HSE06-D3(BJ)//r2SCAN+rVV10 gives the reaction [C4H9O3P]H* + Mo(NtBu)2(NMe2)2 → [C4H9O3P]Mo(NtBu)2(NMe2)* + HNMe2 (Mo(NtBu)2(NMe2)2 = bis(tert-butylimido)bis(dimethylamido)molybdenum) at a full inhibitor layer of butylphosphonic acid (bound by BuPO3H2 + OH* → PC4H10O3* + H2O; 3.4 per nm²), less one molecule per cell, on non-crystalline SiO2 with 4.1 surface OH groups per square nanometer (supercell area of 1.45 nm²) (remark: not checked against measurements; a lower path may exist; one patch of a glass that a learned potential made; the slab has a lower form; the top may be a constrained point on the way into the layer) a transition-state energy (relative to the separated reactants) of -0.67 eV.
ωB97M-V//r2SCAN+rVV10 predicts that the reaction O-[C4H12NSi]* + Mo(NtBu)2(NMe2)2 → O-Mo(NtBu)2(NMe2)* + [C4H12NSi]NMe2 (Mo(NtBu)2(NMe2)2 = bis(tert-butylimido)bis(dimethylamido)molybdenum) at a full inhibitor layer of bis(dimethylamino)dimethylsilane (bound by SiMe2(NMe2)2 + H* → SiC4H12N* + C2H7N; 1.8 per nm²), less one molecule per cell, on non-crystalline Al2O3 with 7.2 surface OH groups per square nanometer (supercell area of 1.11 nm²) (remark: not checked against measurements; an unconfirmed saddle; one patch of a glass that a learned potential made; other bonds change too; the slab has a lower form) has a transition-state energy (relative to the separated reactants) of 0.06 eV.
rev-vdW-DF2//r2SCAN+rVV10 gives the reaction HfCpCl3 → Hf(C5H5)Cl2* + Cl* (HfCpCl3 = trichloro(cyclopentadienyl)hafnium) at a full inhibitor layer of acetic acid (bound by AcOH → C2H3O2* + ½ H2; 7.4 per nm²) on bare W(110) (1.48 nm² cell) (remark: not checked against measurements; the inhibitors move aside, over an unknown barrier) a transition-state energy (relative to the separated reactants) of 2.19 eV, an activation barrier (from the adsorbed state) of 2.69 eV and a reaction energy (from the separated reactants to the adsorbed products) of 1.30 eV.
rev-vdW-DF2//r2SCAN+rVV10 gives the reaction HfCp(NMe2)3 → C11H22HfN3* + H* (by C-H scission; HfCp(NMe2)3 = (cyclopentadienyl)tris(dimethylamido)hafnium) at a full inhibitor layer of isopropanol (bound by iPrOH → C3H7O* + ½ H2; 3.8 per nm²), less one molecule per cell, on clean Ru(0001) surface (supercell area of 1.57 nm²) (remark: not checked against measurements; an unconfirmed saddle; the inhibitors move aside, over an unknown barrier) a transition-state energy (relative to the separated reactants) of -0.48 eV, an activation barrier (from the adsorbed state) of 0.59 eV and a shift of the transition-state energy by the inhibitor (inhibited less uninhibited surface, each at its best site) of 1.85 eV.
rev-vdW-DF2//r2SCAN+rVV10 predicts that the reaction N-H* + Ru(tmm)(CO)3 → N-Ru(CO)3(tmm·H)* (Ru(tmm)(CO)3 = tricarbonyl(trimethylenemethane)ruthenium) at a full inhibitor layer of butanal (bound by butanal → C4H8O*; 0.9 per nm²) on amorphous Si3N4 with 4.3×10¹⁴ cm⁻² NH2 and 4.3×10¹⁴ cm⁻² NH (supercell area of 1.16 nm²) (remark: not checked against measurements; from a constrained structure, not a true saddle; its edge-sharing tetrahedra may be unusually reactive; one patch of a glass that a learned potential made; the slab has a lower form; the true top may be higher) has a transition-state energy (relative to the separated reactants) of 0.33 eV, an activation barrier (from the adsorbed state) of 0.96 eV and a shift of the transition-state energy by the inhibitor (inhibited less uninhibited surface, each at its best site) of -0.06 eV.
r2SCAN+rVV10 predicts that the reaction Hf(NEtMe)4 → Hf(NEtMe)3* + NEtMe* (Hf(NEtMe)4 = tetrakis(ethylmethylamido)hafnium) at a full inhibitor layer of acetylacetone (enol) (bound by Hacac → C5H7O2* + ½ H2; 2.7 per nm²) on clean Cu(111) surface (supercell area of 1.48 nm²) (remark: not checked against measurements; the inhibitors move aside, over an unknown barrier; the top may be a constrained point on the way into the layer) has a transition-state energy (relative to the separated reactants) of -0.14 eV and a shift of the transition-state energy by the inhibitor (inhibited less uninhibited surface, each at its best site) of 1.38 eV.
r2SCAN+rVV10 gives the reaction In-O + H2O → In-OH + H-O of one molecule with one In-O bond in In2O3 in non-crystalline form (breaking one 2.02 Å bond, chosen for its low saddle-point energy, between an attacked In with 6 O ligands and a leaving O linking 3 In at 98° and 138° to the bond) (remark: barely checked against measurements; a learned potential made the glass; other bonds change too; probably about 0.2 eV too low, to judge by coupled cluster on molecules; the search is unsure in glasses with a metal; the attacked bond doesn't fully break) a transition-state energy (relative to the free gas and the empty glass) of 0.05 eV and an activation barrier (from the molecule's lowest state beside the bond) of 0.46 eV.
HSE06-D3(BJ)//r2SCAN+rVV10 gives the reaction O-H* + MoCl5 → O-MoCl4* + HCl at a full inhibitor layer of acetic acid (bound by AcOH + OH* → C2H3O2* + H2O; 5.6 per nm²), less one molecule per cell, on Cu2O(100) with 5.6 bridging OH/nm² (model of native copper oxide) (supercell area of 1.43 nm²) (remark: not checked against measurements; an unconfirmed saddle) a transition-state energy (relative to the separated reactants) of -0.24 eV, an activation barrier (from the adsorbed state) of 1.28 eV and a shift of the transition-state energy by the inhibitor (inhibited less uninhibited surface, each at its best site) of 1.77 eV.